Calculated properties

compound, space group, system, functional, remark, result
surface reaction Si2Cl6* → SiCl2SiCl3* + Cl* over Si-terminated NiSi2(111) with a preadsorbed Cl density of 7.8 per nm², -, 1.15 nm² cell, harmonic transition-state theory on RPBE//rev-vdW-DF2, "the surface itself rearranges; the layer rearranges into a higher form than its reference, and a lower one may exist; the saddle is mainly another motion than the bond's breaking; may be too fast, as any rise to the separated fragments isn't counted; the reactant is unbound in this method, so this means little", log10(k_f/s⁻¹) at 200 °C -34.7; log10(k_f/s⁻¹) at 300 °C -26.5; log10(k_f/s⁻¹) at 400 °C -20.7
hydroxylated (0001) surface of α-Al2O3 with a bridging OH density of 15.3 nm⁻², -, "C atom (in a molecule with no bond to the surface; bonded to 2 H, N and C) of intact adsorbed BuNH2, coverage 0.73 per nm²", HSE06 ΔSCF on r²SCAN+rVV10 geometries, -, "C 1s core-level binding energy (CLBE, from the surface's pre-adsorption vacuum level, aligned to one measured peak) 290.40 eV"
gas-phase reaction CH2CHNCCH2 → CH2CNH + C2H2, -, -, RPBE//PBE0-D3(BJ), not checked against measurements, enthalpy change for the reaction at 298 K 137.1 kJ mol⁻¹
oxygen vacancy with incorporated nitrogen near the interface between amorphous HfO2 and the amorphous SiO2 beneath it, -, 2.0 Å into the amorphous HfO2 from interface 1, TASK, one site in one model; the glass itself may hold the carrier; includes a wider rearrangement of the stack; the same calculation in HSE06 missed its lab check, thermodynamic transition level ε(+3/-1) relative to the valence band maximum of amorphous HfO2 0.77 eV
"Al(C2H5)3 + CH3CH2OH → Al(CH3CH2O)(C2H5)2 + C2H6 TS (protolysis, gas phase)", -, singlet path, ωB97X-D3(BJ), -, imaginary frequency magnitude 1252 cm-1; length of the additional Al-H bond between the two reactants 1.80 Å; Al-H Mayer bond order (extra bond between the reactants) 0.13; sum of Hirshfeld charges on the atoms of the first reactant -0.05 e
YAl3N4, "Cm, no. 8", "Ar in an interstitial position (Ar_i), an ordered alloy", DFT-r2SCAN, the guest may have taken a host atom's site; this charge state isn't settled, distance between Ar and its nearest neighbor Al in the +3 charge state 2.72 Å
gaseous BMe3(PH3), -, name: trimethyl(phosphine)boron, binary-encounter-Bethe (BEB) theory on G0W0 levels//ωB97X-D3(BJ), not checked against measurements, "electron-impact ionization rate constant (Maxwellian EEDF, T_e = 2 eV) 4.2e-16 m³/s; electron-impact ionization rate constant (Maxwellian EEDF, T_e = 3 eV) 3.6e-15 m³/s; electron-impact ionization rate constant (Maxwellian EEDF, T_e = 5 eV) 2.4e-14 m³/s; electron-impact ionization rate constant (Maxwellian EEDF, T_e = 10 eV) 1.3e-13 m³/s"
"(010)-oriented β-Ga2O3 with a hydroxylated surface (terminal OH: 5.8 × 10¹⁴ cm⁻², bridging OH: 5.8 × 10¹⁴ cm⁻²)", -, "surface Ga atom (bonded to 5 O, and to O of the adsorbate; 1.8 Å below the adsorbate-free surface's top heavy atom) beside reacted acetylacetone (enol) (split into C5H7O2 (on Ga) and H (on O)), coverage 0.73 per nm²", r²SCAN on r²SCAN+rVV10 geometries, other products may be lower, "net Bader charge of the gallium atom in the ground state 2.01 e; Ga Bader charge (core-hole state, incl. hole charge) 2.44 e"
Ga_Hf point defect close to the interface of amorphous HfO2 on amorphous InGa3Zn2O8, -, "1.9 Å into the amorphous HfO2 from interface 1, at a site bonded to 6 O", DFT-HSE06, one site in one model; involves a charge at which the stack's own anions bond to each other; not converged with the cell's size; this method missed its lab check, "Hubbard U of the defect level, U_eff, with q = 0 as the middle charge state -0.66 eV"
clean (110) surface of molybdenum, -, "band of the symmetric stretch of H bonded to B and Mo (mixed with the antisymmetric Mo-B stretch of B bonded to four Mo; antisymmetric stretch of H bonded to B and Mo; the 3rd highest in wavenumber of 3 such; one mode per cell) at the reacting site after the step BH3 → BH2* + H*, 1.1 nm² cell", DFT-PBEsol, not checked against measurements; the product may have lower forms, out-of-plane IR intensity per cell 0.0 km/mol
WO3, "P2_1/c, no. 14", Pd in an interstitial position (Pd_i), r²SCAN with HSE06 band edges, a further charge may be stable; a lower state may be missing; a charge may not be stable, q_min (lowest stable charge state) 0.00 e
Ta2N, "P-31m, no. 162", "Ar in an interstitial position (Ar_i), most stable site, Ar next to 6 Ta and 6 N, host Ta displaced off the lattice sites", DFT-r2SCAN, -, minimum Ar-Ta distance 2.26 Å; minimum Ar-N distance 2.72 Å; distance from Ar to the nearest ideal Ta lattice site (vacant) 1.50 Å
single Pb atom adsorbed on a free-standing 1H-MoS2 monolayer containing one substitutional Nb at one Mo site, -, -, HSE06+rVV10 on r²SCAN+rVV10 geometries, not checked against measurements, "permeation barrier across the sheet, referenced to the landing site 7.05 eV"
the reaction SiH3N(CH3)2* → SiH2N(CH3)2* + H* on Si-terminated TaSi2(10-12) precovered with 6.5 I per nm², -, 1.53 nm² cell, rev-vdW-DF2, this method missed its lab check on clean surfaces' barriers; the surface itself rearranges; the search may have missed a lower arrangement of the layer; it binds differently on the clean surface, "coverage-induced shift of the transition-state energy from its clean-surface value, both relative to the gas phase 2.84 eV"
amorphous In-Ga-Zn-O (In:Ga:Zn = 10:1:1), -, "In atom (bonded to 6 O at 2.10 to 2.33 Å), defect-free, quenched sample 5", HSE06 on r²SCAN geometries, "such values missed their lab check, which had only other elements; a learned potential made the glass", ¹¹⁵In nuclear quadrupole coupling constant (C_Q) -105 MHz
α-quartz SiO2, "P3_221, no. 154", "Sn–vacancy defect pair (Sn_Si–V_Si), net spin 1 μB at charge -1 and 0 μB at charge -2, in a metastable form at charge -2", DD-r²SCAN, the same atoms are lower as another defect; it has rearranged away from the named sites, generalised configuration coordinate offset ΔQ between the -1 and -2 charge states 9.66 amu^½ Å; maximum displacement of any atom between the q = -1 and q = -2 geometries 0.76 Å
In2O3 in the amorphous phase, -, "In atom (with a share of the trapped electrons; neighbours O at 2.11, 2.23, 2.23, 2.28 and 2.42 Å; nearest metal In at 3.22 Å; 1.95 Å from the defect) at an O vacancy (charge 0; the missing O was bonded to 4 In; nearest metals In at 1.8 Å, In at 1.9 Å, In at 2.2 Å, In at 2.9 Å and In at 3.5 Å)", HSE06 ΔSCF on r²SCAN geometries, not checked against measurements; a learned potential made the glass; it may ionize in a larger cell, "E_B(In 3d) − ⟨E_B(In 3d, defect-free film)⟩ -0.58 eV"
tetragonal SrTiO3, I4/mcm, "Os on Ti's site, net spin 1 μB at charge +3 and 2 μB at charge +2", DFT-r2SCAN, depends on the cell's size; may include a distortion of the host itself; this method missed its lab check, E(+3/+2) - E_VBM 0.68 eV; E_CBM - E(+3/+2) 1.62 eV
SiClN(CH3)2 on the Co/Si-terminated (110) surface of CoSi2, -, -, rev-vdW-DF2, -, net Bader charge of the adsorbate -0.26 e; Δφ on adsorption at 1.21 nm² per adsorbate -0.55 eV; highest harmonic vibrational frequency of the adsorbate 3017 cm-1
fluorinated (-111) facet of m-ZrO2 carrying 18.0 F per square nanometre, -, "reaction Zr* + 4 F* + 2 Si(CH3)3(OCH3)(g) → Zr vacancy + ZrF2(OCH3)2(g) + 2 SiF(CH3)3(g) at a top Zr atom (originally bonded to 6 F; already out on the surface, 6.4 Å from its lattice site), in a rebuilt form of the surface, 1.33 nm² cell", HSE06-D3(BJ)//r²SCAN+rVV10, "r2SCAN+rVV10 missed its lab check on which materials etch; the surface has many rebuilt forms, and lower ones may exist; the surface is metastable, as it has a lower form", net reaction energy per atom removed 2.17 eV
OC(O)CHCO adsorbed on Pt(111), -, -, optB88-vdW//rev-vdW-DF2, the same calculation in rev-vdW-DF2 missed its lab check, "reaction energy to form it from the gases H2O, CH4 and H2 4.85 eV"
"H-passivated Ge(111) slab, one H per top Ge atom, with 4.8 HCl per square nanometre adsorbed on it", -, 1.25 nm² cell, r²SCAN+rVV10, "a rebuilt layer, which a real surface needn't reach", number of back bonds broken in the simulation cell 9
RuTi, "Pm-3m, no. 221", "vacancy-mediated migration of Ge, on Ru's site, paired with a vacancy of Ru, rich limits set by the pure elements or spontaneous vacancies, ignoring other compounds", RPBE on r²SCAN geometries, the same calculation in r2SCAN missed its lab check; an upper bound; diffusion in real samples may be far faster, Ru-rich activation energy for diffusion via equilibrium vacancies 6.26 eV; Ti-rich activation energy for diffusion via equilibrium vacancies 4.77 eV
monoclinic HfO2, -, "Sc–H defect pair (Sc_Hf–H_i), charge +1, spin 1/2, about C1 symmetry, nucleus: Sc with 7 O at 2.10 to 2.27 Å and 1 H at 2.27 Å, part of the defect, 2.27 Å from the atom with the most spin", DFT-HSE06, transition-metal guests' couplings missed their lab check, smallest-magnitude principal value of the ⁴⁵Sc hyperfine tensor -9.52 MHz; principal ⁴⁵Sc hyperfine coupling constant (second largest in magnitude) -9.97 MHz; scandium-45 principal hyperfine parameter of greatest magnitude -10.7 MHz; core-polarization contribution to the ⁴⁵Sc isotropic hyperfine coupling constant 1.41 MHz